Calculated properties

At the r²SCAN+rVV10 level, cubic lithium actinium telluride (LiAcTe2) in Fm-3m shows a formation energy of -1.4 eV atom⁻¹.
According to r2SCAN meta-GGA, RaBaCu4O4 in I-4m2 has a formation energy of -1.5 eV atom⁻¹.
According to r2SCAN meta-GGA, cubic magnesium ruthenium hydride (Mg2RuH6) in Fm-3m has a formation energy of -0.4 eV atom⁻¹.
At the r2SCAN meta-GGA level, hexagonal lutetium silver germanide (LuAgGe) in P-62m shows a formation energy of -0.6 eV atom⁻¹.